Simulation summary

- 3C-SiC (F-43m), Mg on Si's site, 3C polytype, charge +1, spin 3/2, about Td symmetry, nucleus: Si with 4 C at 1.88 Å, 4.61 Å from the atom with the most spin, mean of 12 alike: HSE06 hybrid DFT net spin within the atom's Voronoi cell 0.005 electrons, N_p↑ − N_p↓ in the atom's PAW sphere 0.003 electrons, N_d↑ − N_d↓ in the atom's PAW sphere 0.001 electrons